r²SCAN, for its lowest face predicts that Ta2Si [I4/mcm] has an E_surf of 2.66 J/m² and a work function Φ of 4.08 eV.

r²SCAN, for its lowest face predicts that cubic CuLi2Sn [F-43m] has an E_surf of 0.66 J/m² and a work function Φ of 2.79 eV.